First-principles data

NiCuAg₅Zn [Pmmm, No. 47] was studied in mBEEF, where its density of states within about 0.4 eV of the Fermi level equals 0.378 states/eV per atom.
Within DFT-PBEsol, Hf replacing Zr (14-fold site) in Zr₆FeSb₂ [P31m, No. 157] (1 in every 18 substituted) is found to have a density of states within about 0.4 eV of the Fermi level of 0.944 states/eV per atom.
Within DFT-PBEsol, a neutral Mo vacancy (site 3 of 3) in TaW3Mo3N7 [Cm] (42-atom cell) is found to have a density of states within about 0.4 eV of the Fermi level of 0.406 states/eV per atom.
Within DFT (r2SCAN), Fe replacing W in tungsten diarsenide [C2/m, No. 12] (1 in every 12 substituted) is found to have a density of states within about 0.4 eV of the Fermi level of 0.373 states/eV per atom.
Sc replacing Hf (15-fold site) in Hf₅Si₃ [P6₃/mcm, No. 193] (10% Sc doping) was studied in r2SCAN+SOC, where its density of states within about 0.4 eV of the Fermi level equals 0.461 states/eV per atom.
Zr replacing Hf in AlB2-type hafnium diboride (1 in every 8 substituted) was studied in DFT (r2SCAN), where its density of states within about 0.4 eV of the Fermi level equals 0.095 states/eV per atom.
IrAl6Si2 [P31m] was studied in HISS+SOC, where its density of states within about 0.4 eV of the Fermi level equals 0.168 states/eV per atom.
Fe replacing Al in Ca₃AlO [Pm3̄m, No. 221] (25% Fe doping) was studied in DFT (LDA), where its density of states within about 0.4 eV of the Fermi level equals 0.782 states/eV per atom, its spin polarisation near the Fermi level equals -31.90 %, its net spin moment of the cell equals 2.515 μB and its largest spin moment on one atom equals 2.689 μB.
The neutral N vacancy (site 1 of 4) in Ta₃W₃C₂N₄ [P3m1, No. 156] (48-atom simulation cell) was studied in DFT-PBEsol, where its density of states within about 0.4 eV of the Fermi level equals 0.236 states/eV per atom.
Within hybrid DFT (HSE06), LaY₅Bi₆ [C2/m, No. 12] is found to have a density of states within about 0.4 eV of the Fermi level of 0.105 states/eV per atom.
Within BEEF-vdW, a neutral interstitial O atom in Au₇In₆Sb₂ [P3̄m1, No. 164] (45-atom simulation cell) is found to have a density of states within about 0.4 eV of the Fermi level of 0.360 states/eV per atom.
MoCu [P4/mmm, No. 123] was studied in hybrid DFT (HSE06), where its density of states within about 0.4 eV of the Fermi level equals 0.527 states/eV per atom.
ScHfN₂ [P4/mmm, No. 123] was studied in DFT (LDA), where its density of states within about 0.4 eV of the Fermi level equals 0.224 states/eV per atom.
Within DFT-PBEsol, CoAg3Al4 [C222] is found to have a density of states within about 0.4 eV of the Fermi level of 0.385 states/eV per atom.
A neutral Ca vacancy in BaCaPt2Ga2 [P-3m1] (24-atom cell) was studied in OFR2, where its density of states within about 0.4 eV of the Fermi level equals 0.573 states/eV per atom.
Within HSE12s, Zr₁₀AlSnSb₄ [C2, No. 5] is found to have a density of states within about 0.4 eV of the Fermi level of 0.570 states/eV per atom.